Computed values

* rhombohedral Ba<sub>2</sub>MgB<sub>2</sub>O<sub>6</sub> (#166), substitutional Cl impurity at the O site (Cl<sub>O</sub>), 1 of 24 replaced: PBEsol+D3(BJ) energy of substitution 5.08 eV
* In5Ga2P5As2 (Cm), Sn substituting for Ga (next to 4 P), 1 in 6: PBEsol (remark: doubtful) energy of substitution 0.78 eV
* hexagonal Ni<sub>2</sub>Ge (#194), substitutional Ga impurity at the Ge site (Ga<sub>Ge</sub>), 1 of 12 replaced: optB88-vdW (remark: doubtful: it includes the strain energy of another functional's geometry) energy of substitution -0.55 eV
* trigonal Zr<sub>5</sub>Te<sub>6</sub> (#164), substitutional S impurity at the Te site (S<sub>Te</sub>) (site 3 of 3), 1 of 18 replaced: PET-MAD-S 1.6 (machine-learned potential) energy of substitution -0.94 eV